First-principles data

When the etch step (*Si)SiHCl2 → *SiCl + SiHCl(g) (SiHCl leaving) on Si(111) surface with each topmost Si atom bonded to one H atom (in-plane cell area of 1.15 nm²) is calculated with r2SCAN+rVV10 (remark: its k-points omit Γ, so the gap may be too wide), the calculated gap between the highest occupied and lowest unoccupied levels of the thin slab before reaction, including surface states is 1.43 eV and the calculated HOMO–LUMO gap of the thin slab after the step (including surface states, any gaseous product removed) is 1.43 eV.